Computed values

Q: What does DFT-LDA give for AsIn2P (I-42d) (under uniaxial strain of +1.5% in the [001] direction)?
A: The atomic volume is 26.3 Å3/atom.